Simulation summary

Compound; Symmetry; Case; Method; Net moment [μB per atom]
Ni3Pd4; R-3m; FM spin arrangement; GGA-PBEsol; 0.5